formula; symmetry; method; bulk modulus [GPa]
Cs2ZnCl4F; #123; SevenNet-l3i5 (machine-learned potential); 14